Q: What does r2SCAN+SOC give for SrNi2S4 [P2_1/m, no. 11] (remark: The undoped crystal's own electrons and holes change the coefficient by 10 μV/K or more up to 10¹⁹ per cm³ at 600 K and up to 10²⁰ at 900 K, and the second set's often at heavier doping and lower temperature too. Those values, of which some even have their sign reversed, hang on the gap, and on giving electrons and holes the same relaxation time. r2SCAN usually makes a gap too narrow)?
A: The undoped conductivity over relaxation time (best conducting, 600 K) is 0.025 ×10¹⁸ per Ω m s, the undoped conductivity over relaxation time (best conducting, 900 K) is 0.40 ×10¹⁸ per Ω m s, the undoped conductivity over relaxation time (second, 600 K) is 0.011 ×10¹⁸ per Ω m s, the undoped conductivity over relaxation time (second, 900 K) is 0.18 ×10¹⁸ per Ω m s, the undoped conductivity over relaxation time (third, 600 K) is 0.011 ×10¹⁸ per Ω m s and the undoped conductivity over relaxation time (third, 900 K) is 0.17 ×10¹⁸ per Ω m s.

Task: estimate the r2SCAN+SOC result for pyrostilpnite Ag3SbS3.
Answer: undoped conductivity over relaxation time (best conducting, 900 K) 0.00035 ×10¹⁸ per Ω m s, undoped conductivity over relaxation time (second, 900 K) 0.00032 ×10¹⁸ per Ω m s and undoped conductivity over relaxation time (third, 900 K) 0.00027 ×10¹⁸ per Ω m s

Q: What does HSE06+SOC give for Y2S3 [Pnma, no. 62]?
A: The undoped conductivity over relaxation time (900 K) is 0.00062 ×10¹⁸ per Ω m s.

Task: estimate the HSE06+SOC result for BeAlB [F-43m].
Answer: undoped conductivity over relaxation time (300 K) 0.042 ×10¹⁸ per Ω m s, undoped conductivity over relaxation time (600 K) 1.1 ×10¹⁸ per Ω m s and undoped conductivity over relaxation time (900 K) 4.1 ×10¹⁸ per Ω m s

Task: estimate the r2SCAN+SOC result for AgInGa4Te8 [C2] (remark: The undoped crystal's own electrons and holes change the coefficient by 10 μV/K or more up to 10¹⁸ per cm³ at 600 K and up to 10¹⁹ at 900 K, and the second set's often at heavier doping and lower temperature too. Those values, of which some even have their sign reversed, hang on the gap, and on giving electrons and holes the same relaxation time. r2SCAN usually makes a gap too narrow. HSE06 gives these bands a gap of 0.75 eV).
Answer: undoped conductivity over relaxation time (300 K) 0.00026 ×10¹⁸ per Ω m s, undoped conductivity over relaxation time (600 K) 0.054 ×10¹⁸ per Ω m s and undoped conductivity over relaxation time (900 K) 0.43 ×10¹⁸ per Ω m s

Task: estimate the HSE06+SOC result for Ba2Ca2Bi2Se [I4/mmm, no. 139].
Answer: undoped conductivity over relaxation time (300 K) 0.00022 ×10¹⁸ per Ω m s, undoped conductivity over relaxation time (600 K) 0.049 ×10¹⁸ per Ω m s and undoped conductivity over relaxation time (900 K) 0.36 ×10¹⁸ per Ω m s

Q: What does r2SCAN+SOC give for BaInAsO [Pmc2_1, no. 26] (remark: The undoped crystal's own electrons and holes change the coefficient by 10 μV/K or more up to 10¹⁸ per cm³ at 600 K and up to 10¹⁹ at 900 K, and the second set's often at heavier doping and lower temperature too. Those values hang on the gap, and on giving electrons and holes the same relaxation time. r2SCAN usually makes a gap too narrow. HSE06 gives these bands a gap of 1.08 eV)?
A: The undoped conductivity over relaxation time (600 K) is 0.0094 ×10¹⁸ per Ω m s and the undoped conductivity over relaxation time (900 K) is 0.14 ×10¹⁸ per Ω m s.

Task: estimate the HSE06+SOC result for W3MoSe4S4 [P3m1, no. 156].
Answer: undoped conductivity over relaxation time (a, 600 K) 0.00079 ×10¹⁸ per Ω m s and undoped conductivity over relaxation time (a, 900 K) 0.027 ×10¹⁸ per Ω m s

Task: estimate the r2SCAN+SOC result for Rh2Se3 [Pbcn, no. 60] (remark: The undoped crystal's own electrons and holes change the coefficient by 10 μV/K or more up to 10²⁰ per cm³ at 300 K, up to 10²⁰ at 600 K and up to 10²¹ at 900 K, and the second set's often at heavier doping and lower temperature too. Those values, of which some even have their sign reversed, hang on the overlap, and on giving electrons and holes the same relaxation time. r2SCAN can close a real gap. HSE06 gives these bands a gap of 0.20 eV).
Answer: undoped conductivity over relaxation time (a, 300 K) 8.0 ×10¹⁸ per Ω m s, undoped conductivity over relaxation time (a, 600 K) 10 ×10¹⁸ per Ω m s, undoped conductivity over relaxation time (a, 900 K) 14 ×10¹⁸ per Ω m s, undoped conductivity over relaxation time (b, 300 K) 5.1 ×10¹⁸ per Ω m s, undoped conductivity over relaxation time (b, 600 K) 7.2 ×10¹⁸ per Ω m s and undoped conductivity over relaxation time (b, 900 K) 11 ×10¹⁸ per Ω m s

Q: What does r2SCAN+SOC give for CdZnTeSe [Cc, no. 9]?
A: The undoped conductivity over relaxation time (600 K) is 3.1e-05 ×10¹⁸ per Ω m s and the undoped conductivity over relaxation time (900 K) is 0.0028 ×10¹⁸ per Ω m s.

Task: estimate the HSE06+SOC result for E-phase TiNiSi.
Answer: undoped conductivity over relaxation time (300 K) 21 ×10¹⁸ per Ω m s, undoped conductivity over relaxation time (600 K) 26 ×10¹⁸ per Ω m s and undoped conductivity over relaxation time (900 K) 32 ×10¹⁸ per Ω m s

Task: estimate the HSE06+SOC result for Sr2Ag2ZrS5 [C2/m, no. 12].
Answer: undoped conductivity over relaxation time (600 K) 6.5e-05 ×10¹⁸ per Ω m s and undoped conductivity over relaxation time (900 K) 0.0049 ×10¹⁸ per Ω m s

Task: estimate the r2SCAN+SOC result for cubic Na3PSe4.
Answer: undoped conductivity over relaxation time (900 K) 0.00066 ×10¹⁸ per Ω m s

Q: What does HSE06+SOC give for Li2IrIn [F-43m, no. 216]?
A: The undoped conductivity over relaxation time (300 K) is 780 ×10¹⁸ per Ω m s, the undoped conductivity over relaxation time (600 K) is 780 ×10¹⁸ per Ω m s and the undoped conductivity over relaxation time (900 K) is 770 ×10¹⁸ per Ω m s.

Task: estimate the HSE06+SOC result for InAsSe3 [Cmc2_1, no. 36].
Answer: undoped conductivity over relaxation time (a, 600 K) 0.00015 ×10¹⁸ per Ω m s, undoped conductivity over relaxation time (a, 900 K) 0.014 ×10¹⁸ per Ω m s, undoped conductivity over relaxation time (b, 600 K) 4.4e-05 ×10¹⁸ per Ω m s, undoped conductivity over relaxation time (b, 900 K) 0.0030 ×10¹⁸ per Ω m s, undoped conductivity over relaxation time (c, 600 K) 5.2e-05 ×10¹⁸ per Ω m s and undoped conductivity over relaxation time (c, 900 K) 0.0041 ×10¹⁸ per Ω m s

Task: estimate the HSE06+SOC result for CaAlSiH [P3m1].
Answer: undoped conductivity over relaxation time (a, 600 K) 0.0018 ×10¹⁸ per Ω m s, undoped conductivity over relaxation time (a, 900 K) 0.058 ×10¹⁸ per Ω m s, undoped conductivity over relaxation time (c, 600 K) 0.00068 ×10¹⁸ per Ω m s and undoped conductivity over relaxation time (c, 900 K) 0.020 ×10¹⁸ per Ω m s

Q: What does HSE06+SOC give for RuMo2Se4 [P-1, no. 2]?
A: The undoped conductivity over relaxation time (600 K) is 0.0011 ×10¹⁸ per Ω m s and the undoped conductivity over relaxation time (900 K) is 0.033 ×10¹⁸ per Ω m s.

Q: What does HSE06+SOC give for Ba3CaGe2 [Ibam, no. 72]?
A: The undoped conductivity over relaxation time (300 K) is 0.0017 ×10¹⁸ per Ω m s, the undoped conductivity over relaxation time (600 K) is 0.12 ×10¹⁸ per Ω m s and the undoped conductivity over relaxation time (900 K) is 0.63 ×10¹⁸ per Ω m s.

Task: estimate the r2SCAN+SOC result for marcasite-type RuSb2 (remark: The undoped crystal's own electrons and holes change the coefficient by 10 μV/K or more up to 10¹⁸ per cm³ at 300 K, up to 10²⁰ at 600 K and up to 10²⁰ at 900 K, and the second set's often at heavier doping and lower temperature too. Those values hang on the gap, and on giving electrons and holes the same relaxation time. HSE06 gives these bands a gap of 0.52 eV).
Answer: undoped conductivity over relaxation time (300 K) 0.081 ×10¹⁸ per Ω m s, undoped conductivity over relaxation time (600 K) 1.3 ×10¹⁸ per Ω m s and undoped conductivity over relaxation time (900 K) 4.8 ×10¹⁸ per Ω m s

Task: estimate the r2SCAN+SOC result for SnTeSe4 [P2/m, no. 10] (remark: The undoped crystal's own electrons and holes change the coefficient by 10 μV/K or more up to 10²⁰ per cm³ at 300 K, up to 10²⁰ at 600 K and up to 10²¹ at 900 K, and the second set's often at heavier doping and lower temperature too. Those values hang on the overlap, and on giving electrons and holes the same relaxation time. r2SCAN can close a real gap. HSE06 gives these bands a gap of 0.22 eV).
Answer: undoped conductivity over relaxation time (300 K) 2.8 ×10¹⁸ per Ω m s, undoped conductivity over relaxation time (600 K) 6.1 ×10¹⁸ per Ω m s and undoped conductivity over relaxation time (900 K) 10 ×10¹⁸ per Ω m s

Task: estimate the HSE06+SOC result for NbP2 [C2/m].
Answer: undoped conductivity over relaxation time (300 K) 17 ×10¹⁸ per Ω m s, undoped conductivity over relaxation time (600 K) 21 ×10¹⁸ per Ω m s and undoped conductivity over relaxation time (900 K) 27 ×10¹⁸ per Ω m s

Q: What does HSE06+SOC give for CuAl2AsSe2 [I-4m2, no. 119]?
A: The undoped conductivity over relaxation time (a, 900 K) is 0.00010 ×10¹⁸ per Ω m s and the undoped conductivity over relaxation time (c, 900 K) is 4.1e-05 ×10¹⁸ per Ω m s.

Q: What does HSE06+SOC give for SrTeSe2 [Pm, no. 6]?
A: The undoped conductivity over relaxation time (best conducting, 600 K) is 0.0026 ×10¹⁸ per Ω m s, the undoped conductivity over relaxation time (best conducting, 900 K) is 0.070 ×10¹⁸ per Ω m s, the undoped conductivity over relaxation time (second, 600 K) is 0.0020 ×10¹⁸ per Ω m s, the undoped conductivity over relaxation time (second, 900 K) is 0.048 ×10¹⁸ per Ω m s, the undoped conductivity over relaxation time (third, 600 K) is 0.00056 ×10¹⁸ per Ω m s and the undoped conductivity over relaxation time (third, 900 K) is 0.013 ×10¹⁸ per Ω m s.

Task: estimate the r2SCAN+SOC result for MoAlB MAB phase [Cmcm, no. 63] (remark: The undoped crystal's own electrons and holes change the coefficient by 10 μV/K or more up to 10²¹ per cm³ at 300 K, up to 10²¹ at 600 K and up to 10²¹ at 900 K, and the second set's often at heavier doping and lower temperature too. Those values, of which some even have their sign reversed, hang on the overlap, and on giving electrons and holes the same relaxation time. r2SCAN can close a real gap. HSE06 gives these bands no gap).
Answer: undoped conductivity over relaxation time (a, 300 K) 330 ×10¹⁸ per Ω m s, undoped conductivity over relaxation time (a, 600 K) 320 ×10¹⁸ per Ω m s, undoped conductivity over relaxation time (a, 900 K) 330 ×10¹⁸ per Ω m s, undoped conductivity over relaxation time (b, 300 K) 60 ×10¹⁸ per Ω m s, undoped conductivity over relaxation time (b, 600 K) 61 ×10¹⁸ per Ω m s and undoped conductivity over relaxation time (b, 900 K) 64 ×10¹⁸ per Ω m s